DFT results

Compound  Symmetry  System  Theory  Remark  Result
Pt2 Si1  I4/mmm  Pt-rich by 0.2 at.%  PBEsol + transition-state theory with r2SCAN vibrations  the same calculation in r2SCAN missed its lab check on diffusion in compounds; a lower path may exist  Arrhenius activation energy at 300 °C of the net-transport (not tracer) diffusivity of Pt (along c) 2.88 eV; log10 of the net-transport (not tracer) diffusivity of Pt in cm²/s at 100 °C (along c) -37.5; log10 of the net-transport (not tracer) diffusivity of Pt in cm²/s at 300 °C (along c) -23.9; log10 of the net-transport (not tracer) diffusivity of Pt in cm²/s at 400 °C (along c) -20.2
Y_Hf + V_O complex at the (010)-plane 180° domain wall in Pca2₁ orthorhombic HfO$_2$  -  tetragonal distortion in antiphase across a Pbca-like boundary, polar layers not offset, net charge +1, pair at nonpolar parent coordinates (0, 0, 0) and (0.25, -0.25, -0.25), O site of coordination number 3, 53 Å² of boundary per pair, boundary motion with O traversing the cation plane  r2SCAN+rVV10  not checked against measurements  barrier for the same area of wall without the defect 0.826 eV
Ru(40$\bar{4}$3) slab  P6$_3$/mmc  unreconstructed stepped surface, (10$\bar{1}$1) terraces with closely spaced top two planes, PBEsol minimum-energy edge termination with 8-fold coordinated Ru as its least coordinated atom  RPBE on rescaled PBEsol geometries  not checked against measurements  surface energy 2.73 J/m2
Pt (111), bare  -  tetrakis(dimethylamido)hafnium adsorbed on a full inhibitor layer of bis(dimethylamino)dimethylsilane (bound by SiMe2(NMe2)2 → SiC6H17N2* + ½ H2; 1.2 per nm²), less one molecule per cell,, 1.67 nm² periodic slab model  transition-state theory on optB88-vdW//r2SCAN+rVV10  not checked against measurements; with estimated vibrations  Arrhenius activation energy of molecular desorption (250 °C) 2.87 eV; log10 of the rate constant of molecular desorption in s⁻¹ (150 °C) -11.3; log10 of the rate constant of molecular desorption in s⁻¹ (250 °C) -4.7; log10 of the rate constant of molecular desorption in s⁻¹ (350 °C) -0.3
single Zn impurity in phosphosilicate glass at 1 P : 8 Si  -  defect charge +1, energetically preferred site of each cell, arithmetic mean over cells  r²SCAN  the glass is a bond-switching model  Bader charge of Zn 0.84 e; net spin moment 1 μB
amorphous form of InGaZnO$_4$  -  O atom (bonded to 2 In, 1 Ga and 1 Zn; 2.90 Å from the defect) at an O vacancy (charge 0; the missing O was bonded to 2 In and 1 Ga; nearest metals Ga at 1.7 Å, In at 1.9 Å, In at 2.7 Å, In at 3.5 Å and In at 3.6 Å)  r²SCAN  not checked against measurements; a learned potential made the glass; with the core hole its sign may differ  initial-state O 1s binding-energy shift (relative to its element's mean in the defect-free film) -0.06 eV; initial-state O 1s binding-energy shift (relative to the same atom without the defect) -0.07 eV
a free-standing (101) film of 12 cation layers cut from polar orthorhombic (Pca21) HfO2  -  polar axis c, with 1 × (OH⁻ added on the positive face and H⁺ added on the negative face) per 36 Å² cell  LDA on r2SCAN+rVV10 geometries  not checked against measurements; sensitive to the arrangement of H  vacuum level at the polarization's positive face minus that at its negative face 0.29 eV
isolated Se⁰–Rh⁰ atom pair  -  lowest-energy state found, classical scattering from the repulsive branch, as a function of c.m. collision energy  scalar-relativistic r2SCAN  not checked against measurements  momentum-transfer cross section (at 100 eV) 4.41 Å²; momentum-transfer cross section (at 300 eV) 2.90 Å²; momentum-transfer cross section (at 1000 eV) 1.59 Å²; momentum-transfer cross section (at 3000 eV) 0.837 Å²
Te-doped polar orthorhombic ZrO$_2$ (Pca2₁) with Te on 12.5% of cation sites  -  zero stress, single Zr$_{28}$Te$_4$O$_{64}$ SQS, homogeneous polarization switching via the tetragonal phase  r2SCAN+rVV10  the tetragonal structure is distorted  volume per cation site (at the transition state) 34.83 Å³; calculated band gap (at the transition state) 3.29 eV
Mo(110), with half a layer of O in threefold hollows (2×1)  -  N atom (bonded to O and N, and to 2 Mo of the surface) of intact adsorbed N2O, coverage 0.89 per nm²  PBEsol ΔSCF on r2SCAN+rVV10 geometries  at best metastable, as a reacted form is lower  core-level N 1s binding energy (from the Fermi level, calibrated to one measured line) 400.69 eV
hydroxylated wurtzite ZnO(0001) surface with 5.6 OH per nm² in bridge sites  -  O atom (bonded to H and C, and to Zn of the surface; donating an H bond to O) of intact adsorbed MeOH, adsorbate coverage of 0.92 per nm²  r2SCAN on r2SCAN+rVV10 geometries  the slab has an unscreened polarization field; a bond of the surface opens  Bader charge of O (ground state) -1.24 e; Bader charge of O (with the core hole, counting its charge) -0.73 e; adsorbate's gain of Bader electrons with the core hole (which overstates the charge transfer) 0.22
beta-Si$_3$N$_4$  P6$_3$/m  substitutional As on the Si site (As$_\text{Si}$), total magnetization (μB): 1 for q = -4, 0 for q = -5  r²SCAN  it has rearranged away from the named sites; one charge is never the lowest (negative U); an unsure charge correction; the carrier changes its orbital on the way; such barriers missed their lab check, and real ones can be far lower  classical capture barrier from the configuration-coordinate curves (electron capture at charge -4) 0.22 eV; Marcus capture barrier (electron capture at charge -4) 0.18 eV
NH2 adsorbed on bare β-Mo2N(001)  -  coverage 0.69 per nm², intact  r2SCAN+rVV10  the surface is metastable, as it has a lower form  net Bader charge on the adsorbate -0.52 e; work function change on adsorption -0.15 eV; magnitude of the adsorbate's Hirshfeld spin moment 0.00 μB
gaseous MoFCl2  -  name: dichlorofluoromolybdenum  ωB97M-V//ωB97X-D3(BJ)  -  Mo 4d share of the orbital emptied by vertical ionization 76 %; F 2p share of the orbital emptied by vertical ionization 11 %; Cl 3p share of the orbital emptied by vertical ionization 10 %; root-mean-square radius of the orbital emptied by vertical ionization 1.4 Å
Ruddlesden–Popper (RP) compound Ca$_3$Zr$_2$O$_7$  -  (001) film at +2% biaxial strain, space group Cmc21, the ideal Ruddlesden-Popper cell's axes a ≤ b  GGA-PBEsol  not checked against measurements  lattice constant a 4.103 Å; lattice constant b 4.103 Å; lattice constant c 19.405 Å; volume per formula unit 163.34 Å³; mean bond angle at the anions that join octahedra 147.2 degrees
Ge-doped InAs (F-43m, 6.25% of In sites substituted, 1.1×10²¹ cm⁻³)  -  neutral dopants in a periodic supercell, undoped r2SCAN+rVV10 lattice parameters  r²SCAN  not checked against measurements  change from spin-orbit coupling in the Fermi level's depth in the band (undoped host with as many electrons in rigid bands) -0.004 eV